DFT (r2SCAN) predicts that ruthenium impurity atoms dissolved in titanium disilicide in Fddd, orthorhombic (Δμi ≤ 0 and vacancy E_f ≥ 0 as the only bounds on the rich limits, no limits from other compounds) (remark: this method missed its lab check; this route is in doubt) has an equilibrium activation energy of diffusion by Ti vacancies, from its most stable site (Ti-rich) of 8.03 eV and an equilibrium activation energy of diffusion by Ti vacancies, from its most stable site (Si-rich) of 6.44 eV.

PBEsol on r²SCAN geometries gives ruthenium impurity atoms dissolved in titanium(III) nitride in Fm3̄m, cubic (Δμi ≤ 0 and vacancy E_f ≥ 0 as the only bounds on the rich limits, no limits from other compounds) (remark: the same calculation in r2SCAN missed its lab check) an equilibrium activation energy of diffusion by Ti vacancies, from its most stable site (Ti-rich) of 5.96 eV, an equilibrium activation energy of diffusion by N vacancies, from its most stable site (Ti-rich) of 4.32 eV, an equilibrium activation energy of diffusion by Ti vacancies, from its most stable site (N-rich) of 3.42 eV and an equilibrium activation energy of diffusion by N vacancies, from its most stable site (N-rich) of 11.93 eV.